DFT results

With HSEsol, we obtain for Ca2Pd5PtAl4 [Cmmm] (remark: doubtful: the cell and its end members may not have kept one structure) an energy of mixing from CaPt3Al2 and CaPd3Al2 in the P6/mmm structure of -5.218 meV/atom. With HSEsol, we obtain for Ca2Pd3Pt3Al4 [Cmmm] (remark: doubtful: the cell and its end members may not have kept one structure) an energy of mixing from CaPt3Al2 and CaPd3Al2 in the P6/mmm structure of -11.64 meV/atom.